Computed values

According to RPBE on rescaled r2SCAN geometries, a freestanding 1.1-nm-thick (100)-oriented thin film of cobalt silicide (CoSi) in P2₁3, #198 (20 atomic layers, both faces Co/Si-terminated and cut 0.87 Å above the next Co/Si layer, 300 K, current along the more conductive in-plane <100> axis) (remark: not checked against measurements; functionals differ widely on its moments) has a ballistic conductance per width of 4.17 G₀/nm, a ballistic conductance per cross-sectional area of 0.290 ×10¹⁵ S/m², a ratio to the bulk's ballistic conductance per area of 3.85, a ratio to the bulk's conductivity (at the same constant relaxation time) of 3.38 and a share of the ballistic conductance in the majority spin channel of 61 %.
At the PBEsol + non-self-consistent spin-orbit coupling on rescaled r2SCAN geometries level, a freestanding 1.04-nm-thick (100)-oriented thin film of intermetallic RhAl in Pm-3m, #221 (7 atomic layers, both faces Al-terminated, 300 K, current along [010]) (remark: not checked against measurements; the relaxation wasn't fully converged; functionals differ widely on its moments; run without spin, though it may be magnetic) shows a ballistic conductance per width (Fermi level shifted by -0.2 eV) of 7.28 G₀/nm, a ballistic conductance per width (Fermi level shifted by -0.1 eV) of 9.00 G₀/nm, a ballistic conductance per width (Fermi level shifted by +0.1 eV) of 12.6 G₀/nm and a ballistic conductance per width (Fermi level shifted by +0.2 eV) of 13.5 G₀/nm.
At the DFT (r2SCAN) level, a freestanding 0.89-nm-thick (100)-oriented thin film of Cu in Fm-3m, #225 (5 atomic layers, 300 K, current along [001]) (remark: not checked against measurements) shows a ballistic conductance per width (Fermi level shifted by -0.2 eV) of 10.9 G₀/nm, a ballistic conductance per width (Fermi level shifted by -0.1 eV) of 11.3 G₀/nm, a ballistic conductance per width (Fermi level shifted by +0.1 eV) of 12.4 G₀/nm and a ballistic conductance per width (Fermi level shifted by +0.2 eV) of 12.9 G₀/nm.
According to PBEsol on rescaled r2SCAN geometries, a free-standing 0.61 nm thick (100) film of Al3Sc in Pm-3m (3 atomic layers, both faces Al-terminated, 300 K, current along [010]) (remark: not checked against measurements) has a ballistic conductance per width of 5.67 G₀/nm, a ballistic conductance per cross-sectional area of 0.719 ×10¹⁵ S/m², a ratio to the bulk's ballistic conductance per area of 1.23 and a ratio to the bulk's conductivity (at the same constant relaxation time) of 0.854.
According to PBEsol on rescaled r2SCAN geometries, a free-standing 0.66 nm thick (111) film of Rh in Fm-3m (3 atomic layers, 300 K, current along [10-1]) (remark: not checked against measurements) has a ballistic conductance per width of 17.9 G₀/nm, a ballistic conductance per cross-sectional area of 2.12 ×10¹⁵ S/m², a ratio to the bulk's ballistic conductance per area of 0.910 and a ratio to the bulk's conductivity (at the same constant relaxation time) of 0.682.
According to PBEsol on rescaled r2SCAN geometries, a freestanding 1.12-nm-thick (10-10)-oriented thin film of molybdenum phosphide (MoP) in P-6m2, #187 (8 atomic layers, unlike faces with the top one P-terminated, with 9.7 N atoms/nm² adsorbed in an ordered layer on the top face, 300 K, current along [0001]) (remark: not checked against measurements) has a ballistic conductance per width of 8.73 G₀/nm, a ballistic conductance per cross-sectional area of 0.607 ×10¹⁵ S/m², a ratio to the bulk's ballistic conductance per area of 0.801, a ratio to the bulk's conductivity (at the same constant relaxation time) of 0.738 and a ratio to the clean film's ballistic conductance (along the same crystal direction) of 0.990.
At the DFT (r2SCAN) level, a free-standing 0.24 nm thick (111) film of Ag in Fm-3m (1 atomic layer, 300 K, current along [1-21]) (remark: not checked against measurements) shows a ballistic conductance per width (Fermi level shifted by -0.2 eV) of 2.82 G₀/nm, a ballistic conductance per width (Fermi level shifted by -0.1 eV) of 2.86 G₀/nm, a ballistic conductance per width (Fermi level shifted by +0.1 eV) of 2.93 G₀/nm and a ballistic conductance per width (Fermi level shifted by +0.2 eV) of 2.96 G₀/nm.
According to PBEsol on rescaled r2SCAN geometries, a freestanding 1.11-nm-thick (111)-oriented thin film of Ir in Fm-3m, #225 (5 atomic layers, with 7.8 O atoms/nm² adsorbed in an ordered layer on the top face, 300 K, current along [10-1]) (remark: not checked against measurements) has a ballistic conductance per width of 21.4 G₀/nm, a ballistic conductance per cross-sectional area of 1.50 ×10¹⁵ S/m², a ratio to the bulk's ballistic conductance per area of 0.732, a ratio to the bulk's conductivity (at the same constant relaxation time) of 0.480 and a ratio to the clean film's ballistic conductance (along the same crystal direction) of 0.809.
At the PBEsol + non-self-consistent spin-orbit coupling on rescaled r2SCAN geometries level, a freestanding 0.64-nm-thick (110)-oriented thin film of intermetallic IrAl in Pm-3m, #221 (3 atomic layers, with 7.9 F atoms/nm² adsorbed in an ordered layer on the top face, 300 K, current along [1-10]) (remark: not checked against measurements) shows a ballistic conductance per width of 3.66 G₀/nm, a ballistic conductance per cross-sectional area of 0.447 ×10¹⁵ S/m², a ratio to the bulk's ballistic conductance per area of 1.46, a ratio to the bulk's conductivity (at the same constant relaxation time) of 0.986 and a ratio to the clean film's ballistic conductance (along the same crystal direction) of 0.715.
According to PBEsol + non-self-consistent spin-orbit coupling on rescaled r2SCAN geometries, a freestanding 1.34-nm-thick (110)-oriented thin film of Mo in Im-3m, #229 (6 atomic layers, 300 K, current along [1-1-1]) (remark: not checked against measurements) has a ballistic conductance per width of 24.2 G₀/nm, a ballistic conductance per cross-sectional area of 1.41 ×10¹⁵ S/m², a ratio to the bulk's ballistic conductance per area of 1.10 and a ratio to the bulk's conductivity (at the same constant relaxation time) of 0.900.
At the PBEsol + non-self-consistent spin-orbit coupling on rescaled r2SCAN geometries level, a freestanding 0.86-nm-thick (0001)-oriented thin film of Os in P6₃/mmc, #194 (4 atomic layers, 300 K, current along [1-100]) (remark: not checked against measurements) shows a ballistic conductance per width of 15.9 G₀/nm, a ballistic conductance per cross-sectional area of 1.43 ×10¹⁵ S/m², a ratio to the bulk's ballistic conductance per area of 1.31 and a ratio to the bulk's conductivity (at the same constant relaxation time) of 1.06.
At the PBEsol on rescaled r2SCAN geometries level, a freestanding 0.78-nm-thick (111)-oriented thin film of intermetallic RuAl in Pm-3m, #221 (9 atomic layers, both faces Al-terminated, with 6.5 Cl atoms/nm² adsorbed in an ordered layer on the top face, 300 K, current along [10-1]) (remark: not checked against measurements) shows a ballistic conductance per width (Fermi level shifted by -0.2 eV) of 7.07 G₀/nm, a ballistic conductance per width (Fermi level shifted by -0.1 eV) of 6.60 G₀/nm, a ballistic conductance per width (Fermi level shifted by +0.1 eV) of 7.01 G₀/nm and a ballistic conductance per width (Fermi level shifted by +0.2 eV) of 6.99 G₀/nm.
According to PBEsol on rescaled r2SCAN geometries, a freestanding 0.73-nm-thick (100)-oriented thin film of ruthenium silicide (RuSi) in Pm-3m, #221 (5 atomic layers, both faces Si-terminated, 300 K, current along [010]) (remark: not checked against measurements) has a ballistic conductance per width of 8.68 G₀/nm, a ballistic conductance per cross-sectional area of 0.924 ×10¹⁵ S/m², a ratio to the bulk's ballistic conductance per area of 2.03, a ratio to the bulk's conductivity (at the same constant relaxation time) of 0.820 and a share of the ballistic conductance in the majority spin channel of 46 %.
At the PBEsol on rescaled r2SCAN geometries level, a freestanding 0.68-nm-thick (112)-oriented thin film of niobium arsenide (NbAs) in I4₁md, #109 (6 atomic layers, unlike faces with the top one Nb-terminated, 300 K, current along [1-10]) (remark: not checked against measurements; functionals differ widely on its moments) shows a ballistic conductance per width (Fermi level shifted by -0.2 eV) of 1.96 G₀/nm, a ballistic conductance per width (Fermi level shifted by -0.1 eV) of 2.89 G₀/nm, a ballistic conductance per width (Fermi level shifted by +0.1 eV) of 3.52 G₀/nm and a ballistic conductance per width (Fermi level shifted by +0.2 eV) of 2.68 G₀/nm.
At the PBEsol + non-self-consistent spin-orbit coupling on rescaled r2SCAN geometries level, a freestanding 0.45-nm-thick (110)-oriented thin film of W in Im-3m, #229 (2 atomic layers, 300 K, current along [001]) (remark: not checked against measurements) shows a ballistic conductance per width of 8.64 G₀/nm, a ballistic conductance per cross-sectional area of 1.50 ×10¹⁵ S/m², a ratio to the bulk's ballistic conductance per area of 1.68 and a ratio to the bulk's conductivity (at the same constant relaxation time) of 1.17.
At the DFT (r2SCAN) level, a freestanding 3-nm-thick (100)-oriented thin film of intermetallic NiAl in Pm-3m, #221 (21 atomic layers, both faces Al-terminated, 300 K, current along [011]) (remark: not checked against measurements) shows a ballistic conductance per width of 38.5 G₀/nm, a ballistic conductance per cross-sectional area of 0.993 ×10¹⁵ S/m², a ratio to the bulk's ballistic conductance per area of 0.966 and a ratio to the bulk's conductivity (at the same constant relaxation time) of 0.969.
At the DFT (r2SCAN) level, a free-standing 0.67 nm thick (100) film of NbP in I41md (4 atomic layers, 300 K, current along [010]) (remark: not checked against measurements) shows a ballistic conductance per width of 4.09 G₀/nm, a ballistic conductance per cross-sectional area of 0.473 ×10¹⁵ S/m², a ratio to the bulk's ballistic conductance per area of 7.84 and a ratio to the bulk's conductivity (at the same constant relaxation time) of 4.57.
At the PBEsol on rescaled r2SCAN geometries level, a freestanding 1.71-nm-thick (0001)-oriented thin film of Ru in P6₃/mmc, #194 (8 atomic layers, 300 K, current along [1-100]) (remark: not checked against measurements) shows a ballistic conductance per width (Fermi level shifted by -0.2 eV) of 34.5 G₀/nm, a ballistic conductance per width (Fermi level shifted by -0.1 eV) of 33.8 G₀/nm, a ballistic conductance per width (Fermi level shifted by +0.1 eV) of 33.4 G₀/nm and a ballistic conductance per width (Fermi level shifted by +0.2 eV) of 34.3 G₀/nm.
At the PBEsol + non-self-consistent spin-orbit coupling on rescaled r2SCAN geometries level, a freestanding 3.04-nm-thick (110)-oriented thin film of Ta in Im-3m, #229 (13 atomic layers, 300 K, current along [1-1-1]) (remark: not checked against measurements; a lower magnetic state may have been missed) shows a ballistic conductance per width (Fermi level shifted by -0.2 eV) of 60.7 G₀/nm, a ballistic conductance per width (Fermi level shifted by -0.1 eV) of 59.0 G₀/nm, a ballistic conductance per width (Fermi level shifted by +0.1 eV) of 51.9 G₀/nm and a ballistic conductance per width (Fermi level shifted by +0.2 eV) of 49.1 G₀/nm.
According to DFT (r2SCAN), a freestanding 0.45-nm-thick (100)-oriented thin film of nickel silicide (NiSi₂) in Fm-3m, #225 (3 atomic layers, both faces Si-terminated, 300 K, current along [011]) (remark: not checked against measurements) has a ballistic conductance per width of 8.75 G₀/nm, a ballistic conductance per cross-sectional area of 1.51 ×10¹⁵ S/m², a ratio to the bulk's ballistic conductance per area of 2.74 and a ratio to the bulk's conductivity (at the same constant relaxation time) of 3.91.
According to PBEsol on rescaled r2SCAN geometries, a freestanding 1.15-nm-thick (111)-oriented thin film of Al in Fm-3m, #225 (5 atomic layers, 300 K, current along [10-1]) (remark: not checked against measurements) has a ballistic conductance per width (Fermi level shifted by -0.2 eV) of 20.4 G₀/nm, a ballistic conductance per width (Fermi level shifted by -0.1 eV) of 20.5 G₀/nm, a ballistic conductance per width (Fermi level shifted by +0.1 eV) of 20.5 G₀/nm and a ballistic conductance per width (Fermi level shifted by +0.2 eV) of 20.8 G₀/nm.
At the DFT (r2SCAN) level, a freestanding 3.96-nm-thick (110)-oriented thin film of intermetallic CuAl₂ in I4/mcm, #140 (37 atomic layers, both faces Al-terminated and cut 1.35 Å above the next Al layer, 300 K, current along [001]) (remark: not checked against measurements) shows a ballistic conductance per width (Fermi level shifted by -0.2 eV) of 39.8 G₀/nm, a ballistic conductance per width (Fermi level shifted by -0.1 eV) of 41.8 G₀/nm, a ballistic conductance per width (Fermi level shifted by +0.1 eV) of 43.3 G₀/nm and a ballistic conductance per width (Fermi level shifted by +0.2 eV) of 44.2 G₀/nm.
According to DFT (r2SCAN), a freestanding 0.23-nm-thick (110)-oriented thin film of molybdenum silicide (MoSi₂) in I4/mmm, #139 (1 atomic layer, 300 K, current along [1-1-1]) (remark: not checked against measurements; magnetic here, unlike the bulk, perhaps spuriously) has a ballistic conductance per width of 4.88 G₀/nm, a ballistic conductance per cross-sectional area of 1.67 ×10¹⁵ S/m², a ratio to the bulk's ballistic conductance per area of 12.3, a ratio to the bulk's conductivity (at the same constant relaxation time) of 16.1 and a share of the ballistic conductance in the majority spin channel of 46 %.